DFT results

compound; space group; method; result; measured
monoclinic Al3Bi3Cd2Se3Zn; Cm; SevenNet-0 (machine-learned potential); "Voigt–Reuss–Hill shear modulus 11.67 GPa; isotropic Young's modulus in the Voigt–Reuss–Hill (VRH) scheme 31.84 GPa; ν_H 0.364; longitudinal sound speed in the polycrystalline material 3.120 km s⁻¹; polycrystalline transverse sound velocity 1.443 km s⁻¹; Debye temperature derived from elastic moduli 154.9 K"; -
Zn4STe3; I-42m; PET-MAD-S 1.6 (machine-learned potential); "Voigt–Reuss–Hill shear modulus 25.97 GPa; isotropic Young's modulus in the Voigt–Reuss–Hill (VRH) scheme 66.79 GPa; elastic stiffness c11 74.63 GPa; elastic stiffness c12 40.23 GPa; elastic stiffness c13 41.08 GPa; elastic stiffness c33 73.74 GPa"; -
monoclinic GePb3Si4; Pm; PET-MAD-S 1.6 (machine-learned potential); "Voigt–Reuss–Hill shear modulus 23.39 GPa; isotropic Young's modulus in the Voigt–Reuss–Hill (VRH) scheme 61.52 GPa; highest phonon frequency at q = 0 for the cell used in the calculation 439.6 1/cm; mixing enthalpy with respect to Pmm2 Pb3Ge5 and Pmm2 Pb3Si5 9.647 meV/atom; ν_H 0.315; longitudinal sound speed in the polycrystalline material 3.772 km s⁻¹"; -
rhombohedral ordered Cd0.2Hg0.8Te; R3m; PET-MAD-S 1.6 (machine-learned potential); "Voigt–Reuss–Hill shear modulus 8.65 GPa; isotropic Young's modulus in the Voigt–Reuss–Hill (VRH) scheme 24.12 GPa; elastic stiffness c11 54.85 GPa; elastic stiffness c12 31.55 GPa; elastic stiffness c13 27.01 GPa; elastic stiffness c33 59.63 GPa"; Cd0.2Hg0.8Te (alloy, F-43m): Young's modulus 48.1 GPa (single crystal, (111) face, Bridgman-grown)
monoclinic Na2SbScTe4; P2/m; MACE-MPA-0 (machine-learned potential); "Voigt–Reuss–Hill shear modulus 16.37 GPa; isotropic Young's modulus in the Voigt–Reuss–Hill (VRH) scheme 41.03 GPa; ν_H 0.253; longitudinal sound speed in the polycrystalline material 3.190 km s⁻¹; polycrystalline transverse sound velocity 1.835 km s⁻¹; Debye temperature derived from elastic moduli 193.4 K"; -
tetragonal gallium vanadate; I-4; PET-OMat-S (machine-learned potential); "Voigt–Reuss–Hill shear modulus 15.54 GPa; isotropic Young's modulus in the Voigt–Reuss–Hill (VRH) scheme 33.59 GPa; elastic stiffness c11 37.05 GPa; elastic stiffness c12 -10.81 GPa; elastic stiffness c13 9.24 GPa; elastic stiffness c33 37.26 GPa"; -
Zn5SSe4; I-4; PET-OMat-S (machine-learned potential); "Voigt–Reuss–Hill shear modulus 28.78 GPa; isotropic Young's modulus in the Voigt–Reuss–Hill (VRH) scheme 74.12 GPa; elastic stiffness c11 90.02 GPa; elastic stiffness c12 38.53 GPa; elastic stiffness c13 46.10 GPa; elastic stiffness c33 82.25 GPa"; -
orthorhombic InMg2; Immm; PET-OMat-S (machine-learned potential); "Voigt–Reuss–Hill shear modulus 15.51 GPa; isotropic Young's modulus in the Voigt–Reuss–Hill (VRH) scheme 41.12 GPa; ν_H 0.326; longitudinal sound speed in the polycrystalline material 3.919 km s⁻¹; polycrystalline transverse sound velocity 1.992 km s⁻¹; Debye temperature derived from elastic moduli 233.2 K"; -
HfScNi4Si4; Cmmm; PET-OMAD-S (machine-learned potential); "Voigt–Reuss–Hill shear modulus 63.84 GPa; isotropic Young's modulus in the Voigt–Reuss–Hill (VRH) scheme 169.3 GPa; highest phonon frequency at q = 0 for the cell used in the calculation 501.1 1/cm; mixing enthalpy with respect to I4/mmm ScNi2Si2 and I4/mmm HfNi2Si2 -2.340 meV/atom; ν_H 0.326; longitudinal sound speed in the polycrystalline material 5.914 km s⁻¹"; -
tetragonal NbPt2; I4/mmm; MACE-MPA-0 (machine-learned potential); "Voigt–Reuss–Hill shear modulus 47.08 GPa; isotropic Young's modulus in the Voigt–Reuss–Hill (VRH) scheme 132.7 GPa; elastic stiffness c11 269.6 GPa; elastic stiffness c12 268.9 GPa; elastic stiffness c13 167.2 GPa; elastic stiffness c33 464.9 GPa"; -
trigonal LaSi2SrZn2; P-3m1; DFT (PBEsol); "Voigt–Reuss–Hill shear modulus 48.75 GPa; isotropic Young's modulus in the Voigt–Reuss–Hill (VRH) scheme 117.7 GPa; elastic stiffness c11 156.9 GPa; elastic stiffness c12 31.30 GPa; elastic stiffness c13 36.90 GPa; elastic stiffness c33 93.30 GPa"; -
orthorhombic AlGaS3; Cmc2_1; rVV10; "Voigt–Reuss–Hill shear modulus 23.47 GPa; isotropic Young's modulus in the Voigt–Reuss–Hill (VRH) scheme 60.02 GPa; ν_H 0.279"; -
orthorhombic Al2Co4GaSn; Pmmm; PET-OMat-S (machine-learned potential); "Voigt–Reuss–Hill shear modulus 57.58 GPa; isotropic Young's modulus in the Voigt–Reuss–Hill (VRH) scheme 153.8 GPa; highest phonon frequency at q = 0 for the cell used in the calculation 313.3 1/cm; mixing enthalpy with respect to Pmmm Co4GaAl3 and Pmmm Co4GaSn3 35.50 meV/atom; ν_H 0.336; longitudinal sound speed in the polycrystalline material 5.468 km s⁻¹"; -
InAlPAs; P2221; r2SCAN meta-GGA; "Voigt–Reuss–Hill shear modulus 38.97 GPa; isotropic Young's modulus in the Voigt–Reuss–Hill (VRH) scheme 99.22 GPa; ν_H 0.273; Vickers hardness (empirical model) 5.884 GPa; longitudinal sound speed in the polycrystalline material 5.415 km s⁻¹"; -
AuZn2AlTe4; I-42m; PET-OMat-S (machine-learned potential); "Voigt–Reuss–Hill shear modulus 19.32 GPa; isotropic Young's modulus in the Voigt–Reuss–Hill (VRH) scheme 50.63 GPa; elastic stiffness c11 61.27 GPa; elastic stiffness c12 36.56 GPa; elastic stiffness c13 36.49 GPa; elastic stiffness c33 58.98 GPa"; -
MoZn4; Im-3m; MACE-MPA-0 (machine-learned potential); "Voigt–Reuss–Hill shear modulus 16.63 GPa; isotropic Young's modulus in the Voigt–Reuss–Hill (VRH) scheme 45.95 GPa; elastic stiffness c11 69.23 GPa; elastic stiffness c12 62.67 GPa; elastic stiffness c44 41.04 GPa; ν_H 0.382"; -